[transition-state theory on r2SCAN+rVV10 (no better than guessing on published processes)] bare TiSi2(001) (C54 phase) vs OH-terminated amorphous HfO2 (6.7 groups/nm²), initial uptake of MoO2Cl2 after the inhibitor pyridine (100 Pa; a full layer wherever it stays), precursor pressure of 10 Pa (remark: this method missed its lab check on sticking probabilities; first steps on ideal surfaces, not a film's selectivity; one patch of a glass that a learned potential made; the slab has a lower form; this approach missed its lab check on selectivity; uptake on TiSi2(001) is rough): lg of the uptake rate on TiSi2(001) relative to that on HfO2, at 250 °C = 0.0